Calculations on Ca(BF4)2 in P4/nnc with r2SCAN meta-GGA yield a shear modulus of 18 GPa and a Young's modulus of 44 GPa.
With r2SCAN meta-GGA, we obtain for ordered Cd0.9375Zn0.0625SeS in R3 a volume of 22.8 Å³/atom.
Calculations on Cu3GaAl8O15 in P1 with r2SCAN meta-GGA yield a density-of-states mass of the electrons of 0.63 mₑ, a density-of-states mass of the holes of 13.51 mₑ, an electrons' least distance to the next band, among the states near their edge of 1.06 eV, an electron mass in the lightest direction of 0.44 mₑ, an electron mass in the heaviest direction of 0.80 mₑ and a distance from the electrons' edge to the other spin's of 0.00 eV.
Calculations on W4GeP3 in Pm with SCAN yield a net magnetic moment of 0.00 μB/atom.
With r2SCAN meta-GGA, we obtain for Ag37Bi2 in P-3 a volume of 17.9 Å³/atom.
Calculations on Co7Si18 in C2/m with r2SCAN meta-GGA yield a shear modulus of 85 GPa and a Young's modulus of 220 GPa.
With HSE06, as a correction to r²SCAN+rVV10, we obtain for the (01-12) surface of CsMg2SbTe in P-3m1 an ionisation energy by HSE06 of 3.52 eV and an electron affinity by HSE06 at the most stable face of 1.96 eV.
Calculations on LaBeB3O7 in Pc with HSE06 hybrid DFT yield a formation energy of -2.90 eV/atom.
Calculations on W3Ge in I4/mmm with r²SCAN+rVV10 yield a bulk modulus of 235 GPa.
With HSE06 hybrid DFT, we obtain for Sr6Pb7Mn13O39 in P1 (remark: the magnetic order is undecided) a net magnetic moment of 0.05 μB/atom.
With r²SCAN+U+rVV10, we obtain for NiMo2O7 in P2/c a largest atomic moment of 1.68 μB, a magnetisation of 0.00 T and a lead of parallel spins over the best other order of -8 meV per magnetic atom.
Calculations on Zn3Al2Sb2Te3 in C2 with r²SCAN+rVV10 yield a volume of 28.6 Å³/atom.